According to HSE06 ΔSCF on r2SCAN geometries, amorphous Ga-Zn oxide (Ga:Zn = 1:2) (defect-free) (remark: such values missed their lab check; a learned potential made the glass) has a change in the mean O 1s − Zn 2p binding-energy difference relative to crystalline ZnO, highest of 7 quenched samples of -0.07 eV and a 1-standard-deviation spread of the change in the mean oxygen 1s minus zinc 2p binding energy difference over 7 quenched samples of 0.09 eV.
At the LAK on r2SCAN geometries level, an O atom (of a hydroxyl; neighbours Zn at 2.09 Å (which has 4 O), In at 2.19 Å (5 O), In at 2.28 Å (5 O); H at 1.016 Å; 1.02 Å from the defect) at interstitial H (charge -1; as a hydroxyl; nearest metals Zn at 2.5 Å, In at 2.7 Å, In at 2.9 Å, In at 2.9 Å and In at 3.1 Å) in amorphous InZnO_x (In/Zn = 5/1) (remark: such values missed their lab check; a learned potential made the glass; it may ionize in a larger cell; metals trap two of the electrons, and in HSE06 such forms are almost never as stable as charge +1; includes a lasting rearrangement of the glass) shows an electric quadrupole coupling constant C_Q of the O-17 nucleus of -4.26 MHz and a η (EFG) of 0.37.
At the HSE06 ΔSCF on r2SCAN+rVV10 geometries level, an N atom (in C2H6N; bonded to 2 C, and to 2 Ga of the surface) of reacted SiMe2(NMe2)2 (split into C4H12NSi (on Ga and O) and C2H6N (on Ga)) on beta-Ga$_2$O$_3$ (010) (clean surface) (coverage 0.73 per nm²) (remark: not checked against measurements; the surface is metastable, as it has a lower form; other products may be lower) shows a N 1s binding energy shift relative to N bonded to 2 C and one Si in gas-phase SiMe2(NMe2)2 of 1.38 eV.
According to RPBE, a supported Pd_5 cluster on θ-TaN(0001) terminated by a complete NH layer at the next N positions (lowest form found, unreacted with the surface) (remark: the same calculation in r2SCAN+rVV10 missed its lab check; a lower flat form between the capping groups may have been missed; this method wrongly makes the bulk metal magnetic; a cluster changed between flat and heaped in this method; an idealized termination) has a formation energy per atom relative to the bulk metal of 1.54 eV.
According to optB88-vdW//rev-vdW-DF2, dmap* + H$_2$O$_2$* → Hdmap* + OOH* on Cu(111) (Hdmap: 1-dimethylamino-2-propanol, dmap: 1-dimethylamino-2-propoxide) (remark: not checked against measurements) has a reaction energy for separately adsorbed reactants and products of 0.17 eV.
According to RPBE//rev-vdW-DF2, the elementary step cyclo[CCCH$_2$CH$_2$CH(O)CCH$_2$CH]* + O* -> cyclo[CCCH$_2$CH$_2$CH(O)CCHCH]* + OH* on the Ir(100) surface (remark: not checked against measurements) has a reaction energy for separately adsorbed reactants and products of -0.20 eV.
According to r2SCAN, the B–N complex (B$_{\mathrm{Ga}}$–N$_{\mathrm{i}}$) in wurtzite gallium nitride (P6$_3$mc, hexagonal) (charge -1, Cs symmetry, local vibrational mode: the 5th highest of 10) (remark: may lie within the host's longitudinal optical band) has a normalized kinetic energy distribution (KED) weight in the mode for a neighboring N atom 1.65 Å away from the defect's B of 0.41, a squared amplitude of the normalized mass-weighted eigenvector on one N atom at a distance of 1.48 Å from the defect N of 0.21, a kinetic energy distribution (KED) fraction for the B atom in the defect of 0.10, a kinetic energy distribution (KED) fraction for the N atom in the defect of 0.07, a normalized kinetic energy distribution (KED) weight in the mode for a neighboring N atom 1.69 Å away from the defect's B of 0.06 and a normalized kinetic energy distribution (KED) weight in the mode for a neighboring N atom 1.70 Å away from the defect's B of 0.05.
At the BEEF-vdW on rescaled rev-vdW-DF2 geometries level, C out-diffusion at the Ru(10$\bar{1}$1) surface (1.5 C atoms/nm², from its most stable site 2.15 to 4.3 Å deep to that up to 2.15 Å deep) (remark: the same calculation in rev-vdW-DF2 missed its lab check) shows a zero-point-exclusive overall barrier height of 1.52 eV.
At the r2SCAN+rVV10 on rev-vdW-DF2 geometries level, an ordered monolayer of the phosphonic acid C12H24F3O3P (R-PO(OH)2 → RPO3H* + ½ H2, R = 12,12,12-trifluorododecyl) on adsorbate-free Au(111) surface (remark: not checked against measurements; without the herringbone reconstruction; a small difference, which magnifies errors) shows a differential reaction energy per molecule from 3.43 to 3.92 molecules/nm² (negative = favorable) of -1.7 eV and a differential reaction energy per molecule from 3.92 to 4.58 molecules/nm² (negative = favorable) of -2.2 eV.
At the HSE06 at r2SCAN's lattice level, the B–Ga complex (BSi–GaSi) in 4H-silicon carbide (4H polytype, charge 0, C1 symmetry) shows a smallest bond length r(B–C) at the defect centre (96-site cell, one-point Brillouin-zone sampling) of 1.612 Å.
At the PBEsol level, the band of the rock of CH3 bonded to N (mixed with the antisymmetric deformation of CH3 bonded to N; the 2nd highest in wavenumber of 4 such; one mode per cell) at the reacting site after the step O-H* + SiMe2(NMe2)2 → O-SiMe(NMe2)2* + CH4 on α-cristobalite SiO$_2$(101) surface with 4.9 single silanol groups per nm² (1.6 nm² cell) (remark: not checked against measurements; the product may have lower forms) shows an infrared intensity I$_⊥$ (per cell, field perpendicular to the surface plane) of 0.4 km/mol.
At the PBEsol level, tetragonal (P42/nmc) ZrO2 with Al on 12.5% of the cation sites and compensating vacancies on 3.12% of the O sites (clamped to the polar phase's (111) plane at -2% biaxial strain, in its own lowest orientation, one quasi-random Zr28Al4O62 cell) (remark: not checked against measurements; the tetragonal cell is distorted, and is tetragonal only on average) shows a shortest lattice parameter of the pseudocubic cell of 5.027 Å, a median of the three pseudocubic lattice parameters of 5.065 Å and a long-axis lattice parameter of the pseudocubic cell of 5.142 Å.